1. In3Al5Cu2Ag2 [Fmm2, No. 42]: HSE06 hybrid DFT N(E) within ~0.4 eV of EF 0.272 states/eV per atom, max. Γ phonon freq. (computed cell) 267.5 cm⁻¹, ΔH_mix relative to AgCuIn4 (P4/mmm) and AgCuAl4 (P4/mmm) 54.84 meV per atom
2. Zn4AgInSc6 [I4/mmm, No. 139]: r2SCAN+SOC N(E) within ~0.4 eV of EF 0.733 states/eV per atom
3. Zn3VNb2Ti6 [Cmmm, No. 65], biaxially strained by -1.2% in the (001) plane: r2SCAN+SOC N(E) within ~0.4 eV of EF 1.236 states/eV per atom, ΔE vs. the undeformed cell 1.920 meV per atom, mean in-plane stress σ∥ (positive = tensile) -1.756 GPa
4. NbAl5 [P6322]: AM05 N(E) within ~0.4 eV of EF 0.573 states/eV per atom